DFT results

B3LYP-D4/C-PCM with 12 explicit outer waters run on HCl dissolved in water, singlet (remark: a species often fell apart among outer waters) finished: number of hydrogen bonds donated to the outer waters = 1, number of hydrogen bonds accepted from the outer waters = 0.00